DFT results

HgZnSSe (R3m) by PET-OMAD-S (machine-learned potential) → compression modulus 59 GPa
Ca₂LaNi (P4mm) by DFT (PBEsol) → compression modulus 31 GPa
CoFeO₃ (R3c) by SevenNet-0 (machine-learned potential) → compression modulus 103 GPa
In₃Ga₂Sb₅ (I4̄m2) by DFT (PBEsol) → compression modulus 46 GPa
GeSiC₂ (R3m) by PET-OMAD-S (machine-learned potential) → compression modulus 195 GPa
Y3IrNi2 (P4/mmm) by HSE03 → compression modulus 98 GPa
LaNiAs (I41md) by SevenNet-0 (machine-learned potential) → compression modulus 98 GPa
Na4BaSb2 (R-3m) by DFT (PBEsol) → compression modulus 24 GPa
Li2MgCl4 (Cmmm) by PET-OMat-S (machine-learned potential) → compression modulus 24 GPa
Hg2Cd3S3Te2 (R3m) by PET-OMat-S (machine-learned potential) → compression modulus 42 GPa
HfZr2NbN4 (Pmm2) by DFT (PBEsol) → compression modulus 284 GPa
MgCdZn (Imma) by MACE-MPA-0 (machine-learned potential) → compression modulus 49 GPa